{"compound": "α-cristobalite SiO2(101) with 4.9 NH2 per nm²", "system": "etch step (*O)3Si(OH) + H2O(g) → (*O)2Si(OH)2 + *OH (H2O breaking the Si-O back bond), 1.63 nm² cell", "method": "HSE06-D3(BJ)//r2SCAN+rVV10 with a CCSD(T) cluster correction", "remark": "not checked against measurements; the surface is metastable, as it has a lower form", "pre-reaction adsorption energy (negative = favorable) [eV]": -0.51, "relative energy of the product (separated reactants = 0) [eV]": 0.05}